Calculated properties

Au4CuGa2Zn [P4/mmm], on the lattice of Rh4CuZnGa2 | hybrid DFT (HSE06) | N(E) within ~0.2 eV of EF 0.168 states/eV per atom
diiron silicide [P-62m] | DFT (PBEsol) | N(E) within ~0.2 eV of EF 0.683 states/eV per atom | spin polarization near EF -53.68 % | highest spin magnetic moment among all atomic sites 2.172 μ_B
Al3Au7 [C2/m] | hybrid DFT (HSE06) | N(E) within ~0.2 eV of EF 0.197 states/eV per atom
B4Mo3 [Immm] | DFT (LDA) | N(E) within ~0.2 eV of EF 0.446 states/eV per atom
Ga5NiSc [P4/mmm] | optB86b-vdW | N(E) within ~0.2 eV of EF 0.367 states/eV per atom
Al3Fe2RhZr3 [P-62m] | hybrid DFT (HSE06) | N(E) within ~0.2 eV of EF 0.564 states/eV per atom
Cd2SeTe, two-dimensional crystal | rMS-RPBEl | N(E) within ~0.2 eV of EF 0.210 states/eV per atom
MoNbTaW [F-43m] | DFT (r2SCAN) | N(E) within ~0.2 eV of EF 0.652 states/eV per atom | average Fermi velocity 7.301 10⁵ m/s
Ir7Sn [Fm-3m] | LAK | N(E) within ~0.2 eV of EF 0.695 states/eV per atom
CaAuBi [P4/nmm] | WC | N(E) within ~0.2 eV of EF 0.258 states/eV per atom
MoPdTaTi [P4mm] | DFT (LDA) | N(E) within ~0.2 eV of EF 0.767 states/eV per atom | average Fermi velocity 3.586 10⁵ m/s
Hf3In3Zr2 [Immm], on the lattice of Hf3Ti2In3 | HSE03 | N(E) within ~0.2 eV of EF 0.588 states/eV per atom
P2SiZr6 [P-62m] | AM05 | N(E) within ~0.2 eV of EF 0.346 states/eV per atom
MoS6SnV [P3m1] | DFT (LDA) | N(E) within ~0.2 eV of EF 0.356 states/eV per atom | spin polarization near EF 17.42 % | highest spin magnetic moment among all atomic sites 0.833 μ_B
SrTe5Y4 [R-3m] | DFT (r2SCAN) (remark: doubtful) | N(E) within ~0.2 eV of EF 0.415 states/eV per atom
Cu5Sn [Cmmm], at 16 GPa | GAM | N(E) within ~0.2 eV of EF 0.265 states/eV per atom